triclinic Ba<sub>7</sub>Nb<sub>3</sub>O<sub>15</sub> (P1) by r2SCAN → stiffness matrix element C<sub>44</sub> 25.4 GPa, stiffness matrix element C<sub>55</sub> 26.0 GPa, stiffness matrix element C<sub>66</sub> 18.1 GPa, stiffness matrix element C<sub>14</sub> 2.4 GPa, stiffness matrix element C<sub>15</sub> -7.3 GPa, stiffness matrix element C<sub>16</sub> -0.2 GPa
monoclinic La<sub>4</sub>SiTe<sub>2</sub>Se (P2/m) by r²SCAN+rVV10 → stiffness matrix element C<sub>46</sub> 22.5 GPa